Simulation summary

Within RPBE//rev-vdW-DF2, Mo((CH3)3CN)2(CH3NCH2)(N(CH3)2) adsorbed on Mo(110) precovered with 14.3 Si per nm² (in-plane cell area 1.75 nm²) (remark: the same calculation in rev-vdW-DF2 missed its lab check on clean surfaces; the surface itself rearranges; an adsorbed state may be short-lived) is found to have a reaction energy to form it from solid molybdenum and gaseous CH4, NH3 and H2 of 14.34 eV and a shift in adsorption energy vs. the clean surface (positive if weaker) of 2.32 eV.
SiH2F adsorbed on Rh(211) was studied in RPBE//rev-vdW-DF2 (remark: the same calculation in rev-vdW-DF2 missed its lab check; a bond is so stretched that an adsorbate may be little more than its pieces; some starts fell apart, so it may be short-lived), where its formation energy taking HF(g), SiH4(g) and H2(g) as reference states equals -2.36 eV.
an O vacancy near the interface of SiO2 on a Si0.75Ge0.25(001) layer strained to the Si lattice (molecular O2 reference state, Fermi level at Ev of Si0.75Ge0.25, site bonded to 2 Si lying 2.7 Å into amorphous SiO2 from interface 1) was studied in HSE06 (remark: one site in one model; not checked against measurements), where its formation energy, charge state +1 equals 8.38 eV and its formation energy, charge state 0 equals 5.46 eV.
Within rev-vdW-DF2, CH2NCHC on Co/Si-terminated CoSi(100) (remark: this method missed its lab check) is found to have a formation energy taking CH4(g), NH3(g) and H2(g) as reference states of 4.03 eV.
Within HISS, V_O near the Al2O3/Ge(001) interface (1.4 Å into the amorphous Al2O3 from interface 1, the upper (001) face of Ge against Al2O3, at a site bonded to 1 Al + 1 Ge, Fermi level at the VBM of Ge, against O2 molecules) (remark: one site in one model; includes a wider rearrangement of the stack; the carrier is trapped on other atoms nearby; not checked against measurements) is found to have a formation energy, charge state +1 of 2.61 eV.
Within RPBE//rev-vdW-DF2, IrCp(CO) adsorbed on Ir(211) (remark: the same calculation in rev-vdW-DF2 missed its lab check) is found to have a reaction energy to form it from solid iridium and gaseous CH4, H2O and H2 of 6.56 eV.
Within HISS, a vacant O site near the interface of amorphous Al2O3 on bixbyite-phase In2O3(001) (5.2 Å into the amorphous Al2O3 from interface 1, at a site bonded to 3 Al, Fermi level at the VBM of bixbyite In2O3, against O2 molecules) (remark: one site in one model; the defect moves or rebonds away from this site; not converged with the cell's size; not checked against measurements) is found to have a formation energy, charge state +1 of 2.41 eV.
adsorbed SiI on Si-terminated CoSi2(111) was studied in optB88-vdW//rev-vdW-DF2 (remark: the same calculation in rev-vdW-DF2 missed its lab check), where its formation energy taking SiH4(g), HI(g) and H2(g) as reference states equals -1.34 eV.
a peroxide defect formed by hole self-trapping (charge state +2) in a-InGaZnO4 (on atoms within a few Å of an O site at the top of the valence band, originally bonded to Zn at 1.95 Å, Ga at 1.95 Å, Zn at 2.00 Å, In at 2.17 Å, Fermi level at the conduction band minimum, against the perfect film) was studied in DD-PBE0 (remark: a learned potential made the glass; not checked against measurements, and a related check on crystals missed; one site in one model), where its formation energy of the defect in the +2 charge state equals 4.53 eV.
Cl on O's site in amorphous In-Ga-Zn oxide (In:Ga:Zn = 3:1:1) (mean over sites, Fermi level at the conduction band minimum, against ½Cl2 and ½O2) was studied in HISS (remark: a learned potential made the glass; not checked against measurements; the sites that gave a value needn't be typical; some sites trap no further electrons; some of its traps are shallow in r2SCAN, and may ionise in a larger cell), where its formation energy of the defect in the -1 charge state equals 3.22 eV.
Within HSE06 (relaxed in HSE06), molecular O2 trapped interstitially in an amorphous In/Ga/Zn oxide, In:Ga:Zn = 2:3:1 (at a site next to a void, relaxing in charge state 0 to triplet O2 with one O–In bond of 2.53 Å and the other O not bonded to any metal, Fermi level at the CBM, relative to O2 gas) (remark: a learned potential made the glass; not checked against measurements, and a related check on crystals missed; without dispersion; one site in one model) is found to have a formation energy of the defect in the 0 charge state of 1.04 eV, a formation energy of the defect in the -1 charge state of 0.05 eV and a formation energy of the defect in the -2 charge state of -0.64 eV.
Hf(NH)Cl3 on Hf/N-terminated HfN(100) was studied in r²SCAN+rVV10//rev-vdW-DF2 (remark: the same calculation in rev-vdW-DF2 missed its lab check), where its reaction energy to form it from solid hafnium and gaseous HCl, NH3 and H2 equals -9.95 eV.
atomic Sc adsorbed on Al/Sc-terminated Al3Sc(111) was studied in rev-vdW-DF2 (remark: this method missed its lab check), where its formation energy referenced to solid Sc equals 0.43 eV.
Within r²SCAN+rVV10//rev-vdW-DF2, Sc(CH3NC(CH3)NCH2)Cp2 adsorbed on Sc/Si-terminated ScSi(010) (axes c < a < b) (remark: the same calculation in rev-vdW-DF2 missed its lab check; the program warned about an electronic state) is found to have a reaction energy to form it from solid scandium and gaseous CH4, NH3 and H2 of 12.23 eV.
atomic C adsorbed on Si/Ti-terminated Ti5Si3(0001) was studied in rev-vdW-DF2 (remark: this method missed its lab check; the program warned about an electronic state), where its formation energy w.r.t. CH4(g) + H2(g) equals 0.84 eV.
Within HISS, interstitial H near the interface of nitrided SiO2 on the polar faces of 4H-SiC (1.1 Å into the amorphous SiO2 from interface 1, the Si face, (0001), of 4H-SiC against nitrided SiO2, bonded to 1 C at charge +2, bonded to 1 Si at charge -1, Fermi level at the VBM of 4H-SiC, against H2 molecules) (remark: one site in one model; includes a wider rearrangement of the stack; not checked against measurements) is found to have a formation energy, charge state +2 of -2.85 eV.